Computed values

formula & symmetry & system & observed & functional & remark & result \\
\hline
ordered Ba$_{1.5}$Sr$_{0.5}$Ag$_{2}$Se$_{3}$ & Cm, No. 8 & - & - & HSE & - & shortest Sr–neighbor distance in the first coordination shell 3.104 Å; longest Sr–neighbour distance in the first coordination sphere 3.215 Å \\
tetragonal BaSrCa$_{2}$P$_{2}$O & I4mm, no. 107 & +0.5% uniaxial strain along [001] & - & r²SCAN & - & lowest zone-center optical phonon frequency (negative if imaginary) 81.85 cm⁻¹ \\
CoPt & R-3m & - & CoPt (tetragonal, P4/mmm): saturation moment per atom = 1.18 μB (low temperature) & PBEsol+SOC & - & total magnetic moment per atom 1.01 μB/atom \\
tetragonal PtS & - & - & optical gap = 0.8 eV (tetragonal, B17, polycrystal) & HSEsol & - & calculated energy gap 1.60 eV \\
ordered Cd$_{0.5}$Zn$_{0.5}$S$_{0.75}$Te$_{0.25}$ & R3m, No. 160 & (0001) plane strained biaxially by -2% & - & SG4 & without LO-TO splitting & top zone-centre optical mode 332 cm⁻¹ \\
Ga$_{2}$In & C2/m, No. 12 & - & - & HSE & - & average DOS within approximately ±0.4 eV of the Fermi level 0.377 states/eV per atom \\
MnTe2 & P-3m1 & - & - & LDA & - & total magnetic moment per atom 0.72 μB/atom \\
PbSnAcKSe$_{4}$ & I-4m2, No. 119 & - & - & optB86b-vdW & - & hole conductivity effective mass (directional harmonic mean) 0.114 mₑ \\
MoTaC$_{2}$ & R3m, No. 160 & - & - & SevenNet-0 (machine-learned potential) & - & B$_{0}$ 320 GPa \\
Ni$_{3}$IrRu$_{5}$ & P31m, No. 157 & - & - & PET-OMat-S (machine-learned potential) & - & lowest zone-center optical phonon frequency (negative if imaginary) 107.5 cm⁻¹ \\
Cu$_{2}$CaSi & R-3m, No. 166 & - & - & BEEF-vdW & - & calculated energy gap 0.00 eV \\
Li$_{2}$BeBr$_{4}$ & I-42m, No. 121 & - & - & r²SCAN & without LO-TO splitting & top zone-centre optical mode 479 cm⁻¹ \\